Calculations on a (111)-oriented cubic Y$_2$O$_3$ surface (terminated by 3 O over 3 O and 3 O, from the bulk band edges) with DFT (r2SCAN) yield an E$_{vac}$ − E$_{VBM}$ of 6.2 eV. With DFT (r2SCAN), we obtain for a (100)-oriented PtCeBa$_2$O$_6$ surface in Fm$\bar{3}$m (terminated by CePtO$_4$ over O, from the bulk band edges) an E$_{vac}$ − E$_{VBM}$ of 4.6 eV. With DFT (r2SCAN), we obtain for a (110)-oriented TiGaLaO$_5$ surface in C2/c (terminated by O over LaGaO, from the bulk band edges) an E$_{vac}$ − E$_{VBM}$ of 6.9 eV. With hybrid DFT (HSE06), we obtain for a (010)-oriented RhPS surface in Pca2$_1$ (terminated by S over Rh, from the bulk band edges) an E$_{vac}$ − E$_{VBM}$ of 6.1 eV. Calculations on a (001)-oriented SmBr$_3$ surface in Cmcm (terminated by Br over SmBr, from the bulk band edges) with hybrid DFT (HSE06) (remark: 4f levels left out) yield an E$_{vac}$ − E$_{VBM}$ of 7.8 eV. Calculations on a (11$\bar{2}$)-oriented Cr$_3$MgO$_9$ surface in Cc (terminated by O over O, half a plane of O and CrO, from the bulk band edges) with hybrid DFT (HSE06) yield an E$_{vac}$ − E$_{VBM}$ of 8.3 eV. Calculations on a (111)-oriented half-Heusler PdYSb surface in F$\bar{4}$3m (terminated by Y over Pd, from the bulk band edges) with hybrid DFT (HSE06) yield an E$_{vac}$ − E$_{VBM}$ of 3.2 eV. With hybrid DFT (HSE06), we obtain for a (110)-oriented Ni$_5$O$_8$ surface in C2/m (terminated by O over O, from the bulk band edges) an E$_{vac}$ − E$_{VBM}$ of 7.0 eV. Calculations on a (001)-oriented WCaBa$_2$N$_4$ surface in Fddd (terminated by Ba over Ca, from the bulk band edges) with DFT (r2SCAN) yield an E$_{vac}$ − E$_{VBM}$ of 2.2 eV. Calculations on the (10-11) surface of BaGa4O7 in P63/m (ending in half a plane of O over Ba (out of BaO2), 2 O (out of BaO2), Ga, Ga, O, half a plane of O and Ga, from the bulk band edges) with hybrid DFT (HSE06) yield an E$_{vac}$ − E$_{VBM}$ of 7.6 eV. Calculations on a (001)-oriented SnSe$_5$ surface in C2/m (terminated by Se over Sn, from the bulk band edges) with r2SCAN+rVV10 yield an E$_{vac}$ − E$_{VBM}$ of 6.3 eV. With r2SCAN+U, we obtain for a (01$\bar{1}$2)-oriented CoAgF$_3$ surface in R$\bar{3}$c (terminated by F over Co, from the bulk band edges) an E$_{vac}$ − E$_{VBM}$ of 6.1 eV.